Calculated properties

We ran r²SCAN on RbAlAsH (P3m1) and found that its density is 3.40 g/cm³, its E_hull (compound itself excluded from the hull) is -38 meV atom⁻¹ and its atomization energy per atom is 2.97 eV per atom. We ran r²SCAN on GeH2O4Sr (I-42d, #122) and found that its density is 4.16 g/cm³, its E_hull (compound itself excluded from the hull) is 7 meV atom⁻¹ and its atomization energy per atom is 4.68 eV per atom. When Al2B2BaO7 (R32, #155) is calculated with r²SCAN, the density is 3.02 g/cm³, the E_hull (compound itself excluded from the hull) is 13 meV atom⁻¹ and the atomization energy per atom is 6.52 eV per atom. When TiSiS (P4/nmm) is calculated with r²SCAN, the density is 4.02 g/cm³, the atomization energy per atom is 5.17 eV per atom and the density of states at the Fermi energy is 0.22 per eV per atom. When CoGeZr (P4/nmm, #129) (spin polarisation off) is calculated with r²SCAN, the density is 7.91 g/cm³, the atomization energy per atom is 5.41 eV per atom and the density of states at the Fermi energy is 0.85 per eV per atom. We ran r2SCAN+U on Ni2O7P2 (C2/m, #12) and found that its density is 4.18 g/cm³. Experiment gives it a density of 4.1698 g/cm³ (β, single crystal, 853 K, X-ray density, high-temperature Weissenberg X-ray). We ran r2SCAN+U on F6MnRe (R3, #146) and found that its density is 4.88 g/cm³ and its E_hull (compound itself excluded from the hull) is 102 meV atom⁻¹. When Rb2Ni3Se4 (Fddd) is calculated with r²SCAN, the density is 4.90 g/cm³, the E_hull (compound itself excluded from the hull) is -53 meV atom⁻¹ and the atomization energy per atom is 3.60 eV per atom.